First-principles data

Formula	Symmetry	Theory	Result
cubic Cs4MnGe3Br12	No. 229	r2SCAN+U+rVV10	VB1–VB2 splitting in the spin channel of the VBM 0.49 eV
trigonal V2O2(CN2)	No. 164	DFT-r2SCAN	m* of holes parallel to the (001) plane 4.2 mₑ; c-axis hole effective mass 1.2 mₑ
Cs2NaCoH6	P-3m1	DFT-r2SCAN	bulk/shear modulus ratio 1.60; longitudinal wave speed c_L 2.71 km s⁻¹; transverse speed of sound 1.58 km s⁻¹; Debye velocity 1.75 km s⁻¹; T_Debye 199 K; minimal lattice thermal conductivity (k_min) 0.48 W m⁻¹ K⁻¹
monoclinic Ag2FeNpO6	No. 12	r2SCAN+U	computed minimum direct energy gap 0.66 eV; computed E_g^SOC 0.44 eV
tetragonal Sc2Rh4ZnIn	No. 123	DFT-r2SCAN	reflectance dip wavelength 530 nm; reflectance R(λ_dip) 41 %
Bi2NiSbO8	Cmmm	DFT-HSE06	maximum magnitude of the atomic-sphere moment μ(Ni) 1.70 μ_B
tetragonal W2RuB2	No. 128	DFT-r2SCAN	N(E_F) with SOC 0.27 per eV per atom; cohesive energy with SOC 7.04 eV/atom
tetragonal BaCu6Ge2	No. 123	DFT-r2SCAN	interband contribution to ε_2 at 0.5 eV 46; interband contribution to ε_2 at 0.75 eV 32; interband contribution to ε_2 at 1 eV 30; interband contribution to ε_2 at 1.25 eV 23; interband contribution to ε_2 at 1.5 eV 20; interband contribution to ε_2 at 2 eV 14